DFT results

K2AuSb [Cmcm], neutral Au vacancy
functional: r²SCAN+rVV10
M_tot(with vacancy) − M_tot(pristine): 1 μ_B

HgAl2Te4 [I-4], neutral Al vacancy
functional: r²SCAN+rVV10
M_tot(with vacancy) − M_tot(pristine): 1 μ_B